LDA predicts that MnCoSi(010) [Pnma, orthorhombic] (5.3-Å-thick slab) has a surface energy γ of 2.99 J m⁻².
r2SCAN gives In at the Zn position (site 3 of 3) in Zn₆Te₅Se [P31m, trigonal] (5.56% In doping) an a-axis length of 7.429 angstrom, a c lattice constant of 7.078 angstrom and a per-atom volume change ΔV/V_0 of 2.433 %.
PBEsol predicts that the (10-10) surface of ScAuGe [P63mc] (11.2 Å film) has a surface energy γ of 1.66 J m⁻².
BLYP gives the neutral Ca vacancy in CaCl₂ [Fm3̄m, cubic] (24-atom simulation cell, Cl-rich chemical potentials) (remark: doubtful: it includes the strain energy of another functional's geometry) an E_form of 1.81 eV.